Crystal & Space group & Case & Theory & Remark & E$_{vac}$ − E$_{CBM}$ [eV] \\
\hline
SnSiGe2 & R3m & (11-20) surface, 8.2 Å film, hydrogen-capped & PBEsol & - & 3.52 \\
In$_{2}$CuAgS$_{4}$ & I-4 & (100)-oriented surface, 5.6 Å thin film & r2SCAN & - & 4.17 \\
Bi2BrICl4 & - & sheet & PBEsol & doubtful & 4.26 \\
boron phosphide & P6$_{3}$/mmc & two-dimensional crystal, layer number N = 1 & PBE & - & 4.08 \\